DFT results

When the (100) face of Cd₃Zn₂S₅ [Imm2, orthorhombic] (7.9 Å film) is calculated with DFT-LDA (remark: doubtful: it includes the strain energy of another functional's geometry), the surface energy is 0.6 J/m2. We ran HSE on the (112̄0) face of BaCaIrGa [R3m, rhombohedral] (8.6 Å film) (remark: doubtful: it includes the strain energy of another functional's geometry) and found that its surface energy is 0.6 J/m2. When the (010) face of Sc₆Sb₃AsSe₂ [C2/m, monoclinic] (17.7 Å film) is calculated with GGA-PBEsol, the surface energy is 1.0 J/m2. We ran GGA-PBEsol on the (100) face of Tl₂HSBr [P2₁/m, monoclinic] (12.0 Å film) and found that its surface energy is 0.1 J/m2.